BaSr2Te4 [Immm] / r²SCAN+rVV10 / E_f: -1.67 eV per atom
LiBe3AlO5 [P63mc] / HSE06 / calculated minimum direct band gap: 9.15 eV
YHfPO2 [P3m1] / GGA-PBE / volume: 15.4 Å^3/atom
Nb2BP [P63/mmc] / r²SCAN / volume: 14.2 Å^3/atom
TiV2Cl6 [C2/c] / r²SCAN+rVV10 / D_calc: 3.16 g/cm^3 / signed distance to the hull of all other phases (positive above): 48 meV/atom / energy of cohesion: 4.27 eV per atom
quartz (SiO2) [P3221] / AFQMC on cohesion (with the RPA's size correction) / AFQMC atomization energy per atom: 6.47 eV per atom / correlation share of E_coh: 29 % [experiment: cohesive energy 1857 kJ/mol (α-quartz, 298 K, atomisation enthalpy at 25 °C)]
LaCuOSe [P4/nmm] / r²SCAN+rVV10 / shear elastic modulus: 36 GPa / modulus of elasticity in tension: 94 GPa
CsCdNbS4 [I-4] / r²SCAN / calculated band gap: 2.44 eV
Rb2IrCl6 [Fm-3m] / r²SCAN+rVV10 / D_calc: 4.11 g/cm^3 / signed distance to the hull of all other phases (positive above): -96 meV/atom / energy of cohesion: 3.42 eV per atom / DOS at E_F: 0.67 per eV per atom
K2NaAlF6 [Fm-3m] / r²SCAN+U / E_f: -3.49 eV per atom
InSeF [P3m1] / r²SCAN+rVV10 / magnetic moment: 0.00 μB per atom
Ca4PtAuN2 [Amm2] / r²SCAN / E_f: -0.84 eV per atom
Sr3Ni2O6 [R-3c] / HSE06 / calculated band gap: 3.03 eV
Heusler Pd2MnGe / GGA-PBE / E_f: -0.30 eV per atom
Tl3AgSe2 [P21/c] / HSE06 / calculated band gap: 0.54 eV
KNaSe2 [P63/mmc] / derived from HSE06 under pressure (with r²SCAN+rVV10's cells and pressures) / absolute value of dE_g/d ln V in HSE06: 0.15 eV